DFT results

monoclinic ordered MoS$_{0.75}$Te$_{1.25}$ [Cm] by r²SCAN+rVV10 → average volume per atom 22.8 Å^3/atom
CaNi4Ga8 [C2/m], Ge substituting for Ga (site 3 of 4), 1 in 16 by r²SCAN+rVV10 → substitution energy 0.58 eV
tetragonal ScZrZn$_2$ [P4/mmm] by SCAN+rVV10 (remark: doubtful: it includes the strain energy of another functional's geometry) → ΔE$_f$ -0.41 eV per atom
monoclinic ordered PbSe$_{0.625}$Te$_{0.375}$ [C2/m], S atom occupying a Te lattice site (S$_{\mathrm{Te}}$) (site 1 of 2), on 1 of 9 sublattice sites by LDA (remark: doubtful: it includes the strain energy of another functional's geometry) → substitution energy -0.57 eV
MgCdSSe [Pm], (010) surface, 6.2 Å film by HSE06 → E$_{surf}$ 0.47 J/m²
TaW4Mo5 [P4/mmm], (101) surface, 12.4 Å film by r²SCAN (remark: doubtful) → density of states N(E) averaged over approximately E$_F$ ± 0.2 eV 0.653 states/eV per atom
monoclinic Rb$_2$CaThSe$_4$ [P2/m], neutral vacancy on the Rb sublattice (V$_{\mathrm{Rb}}$) (site 1 of 2), relative to the pure elements, supercell of 32 atoms by PET-OMat-S (machine-learned potential) → formation energy E$_f$ 2.24 eV
orthorhombic SrPtGa$_3$ [Cmcm] by PBEsol → bulk modulus K 80 GPa
BaCuBi [P-6m2], (11-20) surface, 11.6 Å film by v2-sregTM → EA 3.21 eV
tetragonal YPtAg$_2$ [I4/mmm], (100) surface, 8.0-Å-thick slab by N12 → density of states N(E) averaged over approximately E$_F$ ± 0.2 eV 0.525 states/eV per atom
triclinic FeCl$_3$ [P1] by r²SCAN+D3(BJ) → max. atomic spin moment m$_s$ 3.840 μB [measured: FeCl3 (rhombohedral): ordered moment = 4.3 μB (for Fe, neutron diffraction)]
tetragonal Tl$_2$TiFCl$_4$ [P4/mmm], neutral vacancy on the Cl sublattice (V$_{\mathrm{Cl}}$), relative to the pure elements, supercell of 32 atoms by r²SCAN (remark: doubtful) → formation energy E$_f$ 3.25 eV
trigonal MoN [P31c], Mg atom occupying a Mo lattice site (Mg$_{\mathrm{Mo}}$) (site 1 of 2), on 1 of 24 sublattice sites by HSE06 (remark: doubtful: a reported test of magnetic order or of stability may not show what is said of it) → substitution energy -0.32 eV
orthorhombic SrCaHgP$_2$ [Cmc2$_1$], neutral Ca-on-Sr antisite defect (Ca$_{\mathrm{Sr}}$), relative to the pure elements, supercell of 30 atoms by MACE-MPA-0 (machine-learned potential) → formation energy E$_f$ 0.20 eV
monoclinic Cd$_3$Zn$_2$SeS$_4$ [Cm] by LDA → theoretical bandgap energy 0.70 eV
CoNi3Cu3 [R3m], (11-20) surface, 3.7 Å film by r²SCAN → E$_{vac}$ − E$_F$ 4.36 eV
rhombohedral AuInSn$_2$ [R3m], (11-20) surface, 8.7-Å-thick slab by rMS-RPBEl → E$_{vac}$ − E$_F$ 3.96 eV
Cs2MgCdP2 [P-4m2], In substituting for Cd, 1 in 8 by LDA → substitution energy 0.63 eV
W3SnS4Se4 [Pm], Cl substituting for S (site 1 of 4), 1 in 8 by HSE06+D3(BJ) → substitution energy 1.15 eV
orthorhombic ZrMoGe [Pnma], (100) surface, 14.0-Å-thick slab by r²SCAN → E$_{surf}$ 2.77 J/m²
CSi7 [P-4m2] by optB88-vdW → density of states N(E) averaged over approximately E$_F$ ± 0.4 eV 0.051 states/eV per atom
tetragonal Ti$_4$VGa$_5$ [P4/mmm], (110) surface, 7.7-Å-thick slab by r²SCAN → density of states N(E) averaged over approximately E$_F$ ± 0.2 eV 0.896 states/eV per atom
tetragonal ordered Zr$_{0.5}$Ti$_{0.5}$O$_2$ [P-42$_1$m] by rigid-ion Morse (force field) → average volume per atom 11.6 Å^3/atom
orthorhombic MoPt$_2$SiGe$_2$ [Pmc2$_1$], (110) surface, 9.9-Å-thick slab by r²SCAN → E$_{vac}$ − E$_F$ 4.81 eV